amorphous In-Ga-Zn oxide (In:Ga:Zn = 3:2:1), O atom (bonded to 2 In and 1 Ga; 2.63 Å from the defect) at an O vacancy (charge +2; the missing O was bonded to 4 In; nearest metals In at 2.3 Å, In at 2.4 Å, In at 2.6 Å, In at 2.7 Å and Ga at 3.3 Å)
functional: LAK on r²SCAN geometries
remark: such values missed their lab check; a learned potential made the glass; the structure isn't a minimum in HSE06
quadrupole coupling C_Q of ¹⁷O: 5.06 MHz

amorphous In-Zn mixed oxide with a molar In-to-Zn ratio of 1:5, O atom (bonded to 2 In and 1 Zn; 3.10 Å from the defect) at an O vacancy holding one H (charge +1; as H on metal; the missing O was bonded to 2 In and 2 Zn; nearest metals Zn at 1.9 Å, In at 2.2 Å, In at 2.4 Å, Zn at 2.7 Å and Zn at 3.6 Å)
functional: LAK on r²SCAN geometries
remark: such values missed their lab check; a learned potential made the glass
quadrupole coupling C_Q of ¹⁷O: 4.39 MHz

amorphous In-Ga-Zn-O (In:Ga:Zn = 4:2:3), O atom (bonded to 2 In and 2 Ga; 3.68 Å from the defect) at an O vacancy with one H 3.5 Å away (charge -1; as H on metal; the missing O was bonded to 3 In and 1 Zn; the metals nearest to the vacant site are In at 1.9 Å, In at 2.2 Å, In at 2.2 Å, In at 2.4 Å and Zn at 2.9 Å)
functional: HSE06 on r²SCAN geometries
remark: such values missed their lab check; a learned potential made the glass; it may ionize in a larger cell; metals trap two of the electrons, and in HSE06 such forms are almost never as stable as charge +1
quadrupole coupling C_Q of ¹⁷O: 1.81 MHz

amorphous Ga-Zn oxide (Ga:Zn = 1:5), O atom (bonded to 3 Zn; 2.77 Å from the defect) at interstitial H (charge +1; as a hydroxyl; nearest metals Ga at 2.5 Å, Zn at 2.6 Å, Zn at 2.9 Å, Zn at 2.9 Å and Zn at 3.0 Å)
functional: r2SCAN
remark: such values missed their lab check; a learned potential made the glass
quadrupole coupling C_Q of ¹⁷O: 4.66 MHz
field-gradient asymmetry η: 0.55

amorphous In2O3, O atom (bonded to 3 In; 2.64 Å from the defect) at interstitial H (charge -1; as a hydroxyl; nearest metals In at 2.6 Å, In at 2.7 Å, In at 2.8 Å, In at 3.5 Å and In at 3.6 Å)
functional: HSE06 on r²SCAN geometries
remark: such values missed their lab check; a learned potential made the glass; the structure isn't a minimum in HSE06; it may ionize in a larger cell; metals trap two of the electrons, and in HSE06 such forms are almost never as stable as charge +1; includes a lasting rearrangement of the glass
quadrupole coupling C_Q of ¹⁷O: 4.63 MHz

amorphous In-Ga-Zn-O (In:Ga:Zn = 2:1:1), O atom (bonded to 3 In and 1 Zn; 3.89 Å from the defect) at an O vacancy with one H 2.9 Å away (charge -1; as H on metal; the missing O was bonded to 2 In, 1 Ga and 1 Zn; the metals nearest to the vacant site are Ga at 1.6 Å, In at 1.9 Å, Zn at 2.3 Å, In at 2.3 Å and Zn at 3.0 Å)
functional: LAK on r²SCAN geometries
remark: such values missed their lab check; a learned potential made the glass; it may ionize in a larger cell; metals trap two of the electrons, and in HSE06 such forms are almost never as stable as charge +1
quadrupole coupling C_Q of ¹⁷O: -1.39 MHz

amorphous In-Ga-Zn-O (In:Ga:Zn = 1:1:2), O atom (bonded to 1 Ga and 3 Zn; 3.26 Å from the defect) at an O vacancy (charge +2; the missing O was bonded to 4 Zn; nearest metals Zn at 2.2 Å, Zn at 2.5 Å, Zn at 2.6 Å, Ga at 3.3 Å and Ga at 3.6 Å)
functional: HSE06 on r²SCAN geometries
remark: such values missed their lab check; a learned potential made the glass
quadrupole coupling C_Q of ¹⁷O: 2.99 MHz

amorphous In-Ga-Zn oxide (In:Ga:Zn = 1:3:2), O atom (bonded to 1 In, 2 Ga and 1 Zn at 1.93 to 2.16 Å), defect-free, quenched sample 6
functional: r²SCAN with semicore states
remark: such values missed their lab check; a learned potential made the glass
quadrupole coupling C_Q of ¹⁷O: -2.49 MHz

amorphous In-Ga-Zn-O (In:Ga:Zn = 4:1:1), O atom (bonded to 2 In, 1 Ga and 1 Zn at 1.96 to 2.41 Å), defect-free, melt-quenched sample 5
functional: LAK on r²SCAN geometries
remark: such values missed their lab check; a learned potential made the glass
quadrupole coupling C_Q of ¹⁷O: 2.75 MHz

amorphous Ga-Zn mixed oxide with a molar Ga-to-Zn ratio of 5:1, O atom (bonded to 1 Ga and 2 Zn; 3.55 Å from the defect) at an O vacancy (charge 0; the missing O was bonded to 3 Ga; nearest metals Ga at 1.5 Å, Ga at 1.6 Å, Ga at 2.3 Å, Ga at 3.4 Å and Ga at 3.4 Å)
functional: r2SCAN
remark: such values missed their lab check; a learned potential made the glass
quadrupole coupling C_Q of ¹⁷O: 5.22 MHz
field-gradient asymmetry η: 0.38

amorphous In-Zn mixed oxide with a molar In-to-Zn ratio of 2:1, O atom (bonded to 3 In at 2.05 to 2.08 Å), defect-free, melt-quenched sample 8
functional: r²SCAN with semicore states
remark: such values missed their lab check; a learned potential made the glass
quadrupole coupling C_Q of ¹⁷O: 5.89 MHz

amorphous In-Ga-Zn-O (In:Ga:Zn = 1:4:1), O atom (bonded to 1 Ga and 3 Zn; to 1 Ga and 2 Zn without the defect; 2.63 Å from the defect) at an O vacancy holding one H (charge -1; as H on metal; the missing O was bonded to 1 In, 1 Ga and 1 Zn; nearest metals Zn at 2.2 Å, Ga at 2.2 Å, In at 2.5 Å, Ga at 2.8 Å and Zn at 3.1 Å)
functional: LAK on r²SCAN geometries
remark: such values missed their lab check; a learned potential made the glass; it may ionize in a larger cell; metals trap two of the electrons, and in HSE06 such forms are almost never as stable as charge +1
quadrupole coupling C_Q of ¹⁷O: -2.16 MHz